Simulation summary

orthorhombic LaYCu4 in Immm, no. 71
functional: r²SCAN
5d-projected electron count per La site in the occupied bands: 2.5
occupied La 5d band centre relative to EF: -2.41 eV
4f-projected electron count per La site in the occupied bands: 0.2
occupied La 4f band centre relative to EF: -1.96 eV
4d-projected electron count per Y site in the occupied bands: 2.1
occupied Y 4d band centre relative to EF: -2.23 eV

cubic NbCd3 in Pm-3m, no. 221
functional: r²SCAN
4d-projected electron count per Nb site in the occupied bands: 5.2
occupied Nb 4d band centre relative to EF: -1.20 eV
4d-projected electron count per Cd site in the occupied bands: 9.9
occupied Cd 4d band centre relative to EF: -8.87 eV